{"formula": "monoclinic ordered Si0.5Ge0.5O2", "sg": "Cc", "case": "+1.6% biaxial strain in the (001) plane", "xc": "r²SCAN-L", "energy relative to the unstrained cell [meV/atom]": 0.871, "mean in-plane stress, positive in tension [GPa]": 1.353}
{"formula": "V3Cu", "sg": "Cmmm", "xc": "PBEsol+DMFT", "largest lasting moment of a d shell in the paramagnet [μB]": 0.242, "largest instantaneous moment of a d shell [μB]": 1.918, "mass enhancement of the quasiparticles": 1.271}
{"formula": "orthorhombic FeGa", "sg": "Cmcm", "xc": "vdW-DF2", "remark": "not the ground state", "density of states within about 0.2 eV of the Fermi level [states/eV per atom]": 0.748, "mean Fermi velocity [10⁵ m/s]": 3.203, "spin polarisation near the Fermi level [%]": -43.65, "largest spin moment on one atom [μB]": 1.988}
{"formula": "tetragonal CuInSiS4", "sg": "I-4", "case": "+0.5% biaxial strain in the (001) plane", "xc": "TASK", "calculated smallest direct gap [eV]": 2.364}
{"formula": "tetragonal Mg6AgSn", "sg": "P4/mmm", "case": "on the lattice of Mg6InSn", "xc": "rMS-RPBEl", "density of states within about 0.2 eV of the Fermi level [states/eV per atom]": 0.376}
{"formula": "In2Ga2S3Se", "sg": "R3m", "xc": "SevenNet-0+D3(BJ) (machine-learned potential)", "bulk modulus [GPa]": 34}
{"formula": "tetragonal TaPd4", "sg": "I4/m", "xc": "HSE", "formation energy [eV/atom]": -0.52}
{"formula": "tetragonal Sr4CoAu", "sg": "P4/mmm", "xc": "GGA-PBEsol", "volume [Å³/atom]": 32.8}